Cd₆SSeTe₄ (P3m1) / MACE-MPA-0 (machine-learned potential) / elastic constant C44: 10.14 GPa / Poisson's ratio (Hill average): 0.347 / longitudinal speed of sound in a polycrystal: 3.127 km/s / transverse speed of sound in a polycrystal: 1.514 km/s / elastic Debye temperature: 156.4 K
Pt₅Ni₇ (C222) / MACE-MPA-0 (machine-learned potential) / shear modulus (Hill average): 81.91 GPa / Young's modulus (Hill average): 218.5 GPa / energy relative to the P2 structure: 16.89 meV/atom / Poisson's ratio (Hill average): 0.334 / longitudinal speed of sound in a polycrystal: 4.750 km/s / transverse speed of sound in a polycrystal: 2.373 km/s
Cs2NiF4 (I4/mmm) / r²SCAN+rVV10 / formation energy: -2.75 eV per atom
Ca₄Pt₄Si₃Ge (R3) / LDA / volume: 20.6 Å³ per atom
Pd₃Ni₃GeSi₅ (P4mm), -2.4% uniaxial strain along [110] / HSE12s / density of states within about 0.4 eV of the Fermi level: 0.227 states/eV per atom / energy relative to the unstrained cell: 6.193 meV/atom / uniaxial stress, positive in tension: -6.377 GPa
InGaAlSb₃ (Pm) / HSE06 / density of states within about 0.4 eV of the Fermi level: 0.358 states/eV per atom
SrHfSe₃ (strontium hafnium selenide) (Cmcm) / rSCAN / calculated band gap: 0.83 eV
InSe (indium monoselenide) (I4/mmm), +0.5% biaxial strain in the (001) plane / r²SCAN / strain normal to the (001) plane: -0.244 %
In₄PN₂Sb (I4̄) / r²SCAN / volume: 21.8 Å³ per atom
AuSn₂Bi (P2₁/m) / WC (remark: doubtful: it includes the strain energy of another functional's geometry) / formation energy: -0.07 eV per atom
wolframite InTaO4 (P2/c), +1% biaxial strain in the (001) plane / PBEsol / hole mass (harmonic mean over directions): 1.990 m_e / energy relative to the unstrained cell: 1.926 meV/atom / mean in-plane stress, positive in tension: 2.781 GPa
ordered LaMg₂.₅Zn₁.₅ (C2) / PBEsol / density of states within about 0.2 eV of the Fermi level: 0.801 states/eV per atom
Ag₂SbGaTe₄ (Ama2) / PBEsol / energy relative to the Fmm2 order: 20.13 meV/atom
CsNa2AsSe4 (I-42m) / r²SCAN / hole mass (harmonic mean over directions): 1.582 m_e / shear modulus (Hill average): 8.20 GPa / Young's modulus (Hill average): 21.62 GPa / elastic constant C11: 40.15 GPa / elastic constant C12: 18.02 GPa
V₂Bi₅O₁₂ (C2/m), spins alternating (110) planes / r²SCAN / largest spin moment on one atom: 0.899 μB / energy relative to the ferromagnetic start: -37.64 meV per V atom
ordered Mo₀.₅W₀.₅O₃ (P4mm), -3% biaxial strain in the (001) plane, other dimensions held / PET-MAD-S 1.6 (machine-learned potential) / lowest optical phonon at the zone centre (negative if imaginary): -174.7 cm⁻¹
KBiZr₂O₆ (R3) / MACE-MPA-0 (machine-learned potential) / shear modulus (Hill average): 55.43 GPa / Young's modulus (Hill average): 139.2 GPa / elastic constant C11: 191.2 GPa / elastic constant C12: 74.77 GPa / elastic constant C13: 44.16 GPa / elastic constant C33: 155.0 GPa
BaSnO3 (R-3) / HSE06 / calculated smallest direct gap: 4.902 eV; vs measured: BaSnO3 (cubic perovskite, Pm-3m): smallest direct gap = 3.5 eV (approximate)
CuZnGaO3 (P3m1), on the lattice of CuZnAlO3 / r²SCAN+D3(BJ) / density of states within about 0.2 eV of the Fermi level: 0.597 states/eV per atom
CaPb₄Te₅ (I4/m) / PET-OMat-S (machine-learned potential) / volume: 35.0 Å³ per atom
EuCd₂P₂ (P3̄m1) / LDA / density of states within about 0.2 eV of the Fermi level: 0.207 states/eV per atom / spin polarisation near the Fermi level: 90.42 % / largest spin moment on one atom: 6.701 μB
LaCr₇O₁₂ (Im3̄) / PBEsol / formation energy: -2.11 eV per atom
RuI₃ (ruthenium(III) iodide) (P6₃/mcm) / r²SCAN+D3(BJ) / density of states within about 0.2 eV of the Fermi level: 0.966 states/eV per atom
NiCu4Ag2In2 (C2/m) / r²SCAN / volume: 14.7 Å³ per atom
Ta₂MoSi₂C₅ (P3m1), P3m1 order with 43% unlike pairs / rMS-RPBEl / density of states within about 0.4 eV of the Fermi level: 0.418 states/eV per atom
TiZnPb2 (P4/mmm) / r²SCAN / density of states within about 0.2 eV of the Fermi level: 0.592 states/eV per atom / shear modulus (Hill average): 17.69 GPa / Young's modulus (Hill average): 48.93 GPa / elastic constant C11: 100.7 GPa / elastic constant C12: 47.26 GPa / elastic constant C13: 53.09 GPa
CaAg₆Si₂ (P4/mmm) / PET-OMAD-S (machine-learned potential) / lowest optical phonon at the zone centre (negative if imaginary): 75.79 cm⁻¹
La₂Zn₃Si (Fmmm) / HSE06 / density of states within about 0.4 eV of the Fermi level: 0.572 states/eV per atom
C₆H₁₀Cl₄N₄Pt (P1̄), at 6 GPa / LDA / calculated band gap: 2.21 eV
WCrNi (Imma), +1% biaxial strain in the (010) plane / r²SCAN / longest distance from Cr to its first shell of neighbours: 2.385 Å / strain normal to the (010) plane: -1.045 %
Ca₆SO₂Br₆ (P3̄1m) / r²SCAN+D3(BJ)-ATM (remark: without LO-TO splitting) / highest zone-center phonon: 340 cm⁻¹
LiRuSi2O6 (R3) / AM05+U+SOC / magnetic moment: 0.10 μB per atom